DFT results

orthorhombic CaC₂ [No. 71] by r2SCAN+rVV10 -> width of the clear window above the lowest plasmon 0.00 eV, width of the hyperbolic range of photon energy 0.48 eV, chroma C* 1, lightness L* 60, redness a* 1, yellowness b* -1
L21 CuAuZn₂ by r²SCAN -> width of the clear window above the lowest plasmon 0.00 eV, width of the hyperbolic range of photon energy 0.00 eV, chroma C* 28, lightness L* 84, redness a* 25, yellowness b* 14
LiSc4Se5 [I4/m] by r2SCAN+rVV10 -> width of the clear window above the lowest plasmon 0.00 eV, width of the hyperbolic range of photon energy 0.00 eV, chroma C* 31, lightness L* 35, redness a* 24, yellowness b* -20
monoclinic NaCa₃Cu₂O₆ [No. 8] by r2SCAN+rVV10 -> width of the clear window above the lowest plasmon 0.00 eV, width of the hyperbolic range of photon energy 1.68 eV, chroma C* 16, lightness L* 55, redness a* 3, yellowness b* 15
LiMgPd2Sb2 [I-42d] by r²SCAN -> width of the clear window above the lowest plasmon 0.00 eV, width of the hyperbolic range of photon energy 0.00 eV, chroma C* 71, lightness L* 87, redness a* -2, yellowness b* 71
orthorhombic CaPb₂AuO₆ [No. 65] by r²SCAN -> width of the clear window above the lowest plasmon 0.94 eV, width of the hyperbolic range of photon energy 0.64 eV, chroma C* 7, lightness L* 50, redness a* 1, yellowness b* -7
B2 RuGa [No. 221] by r²SCAN -> width of the clear window above the lowest plasmon 0.00 eV, width of the hyperbolic range of photon energy 0.00 eV, chroma C* 17, lightness L* 63, redness a* -3, yellowness b* -16
Sc2Hf3Ti7N12 [P4/mmm] by r²SCAN -> width of the clear window above the lowest plasmon 0.00 eV, width of the hyperbolic range of photon energy 0.00 eV, chroma C* 70, lightness L* 85, redness a* -2, yellowness b* 70
cubic Au₂GaAl₃ [No. 224] by r²SCAN -> width of the clear window above the lowest plasmon 0.00 eV, width of the hyperbolic range of photon energy 0.00 eV, chroma C* 27, lightness L* 65, redness a* 20, yellowness b* -19
cubic ZrTiN₂ [No. 227] by r²SCAN -> width of the clear window above the lowest plasmon 0.00 eV, width of the hyperbolic range of photon energy 0.00 eV, chroma C* 32, lightness L* 91, redness a* -5, yellowness b* 32
Hg4TaCl6 [C2/m] by r2SCAN+rVV10 -> width of the clear window above the lowest plasmon 0.26 eV, width of the hyperbolic range of photon energy 2.33 eV, chroma C* 21, lightness L* 73, redness a* -6, yellowness b* 20
ZnBN [R-3m] by r2SCAN+rVV10 -> width of the clear window above the lowest plasmon 0.00 eV, width of the hyperbolic range of photon energy 0.85 eV, chroma C* 10, lightness L* 68, redness a* 5, yellowness b* -9